DFT results

Task: estimate the TASK on r²SCAN geometries result for 3C-SiC (F-43m) with Tl on 1.56% of the C sites (7.6×10²⁰ cm⁻³) (periodic array of neutral dopants, at the undoped r2SCAN lattice, no spin-orbit coupling) (remark: not checked against measurements).
Answer: theoretical centroid of the majority-spin Tl p-derived in-gap level, measured from the valence band maximum 1.55 eV, theoretical lower band edge of the majority-spin Tl p defect band within the gap, above EV 1.18 eV, theoretical majority-spin Tl p gap-level top, E − E_VBM 1.86 eV, occupancy f of the majority-spin gap level with Tl p character 100 % and fraction of the majority-spin Tl p in-gap state localized on Tl 31 %